DFT results

Task: estimate the rSCAN result for a free-standing 2D crystal of SbRhS<sub>4</sub>.
Answer: electron affinity 5.65 eV